Calculated properties

Formula & System & Theory & Calculated lowest direct bandgap [eV] & lab value \\
\hline
wurtzite aluminum arsenide & (10-10) face, thickness t = 13.9 Å & hybrid DFT (HSE06) & 2.383 & bulk AlAs (zinc blende, F-43m): smallest direct gap = 3.03 eV (300 K) \\